M'-yttrium tantalate (P2/c), neutral Y-on-Ta antisite, 24-atom supercell, elemental reference states | PBEsol (remark: doubtful) | ΔEf 4.24 eV